| Crystal | System | Theory | Remark | Result |
|---|---|---|---|---|
| Al vacancy on Al/Pt-terminated fluorite PtAl2(110) | without surface reconstruction | r2SCAN | not checked against measurements; this ideal face wouldn't be stable in equilibrium | hTST prefactor for jumps across [-110] 9.1 THz; imaginary frequency of the transition state across [-110] (absolute value) 3.0 THz |
| single Al vacancy at the mixed Al/Rh-terminated RhAl(110) surface (CsCl type) | without surface reconstruction | r2SCAN | not checked against measurements; a lower path may exist | hTST prefactor for jumps across [001] 12 THz; imaginary frequency of the transition state across [001] (absolute value) 1.1 THz |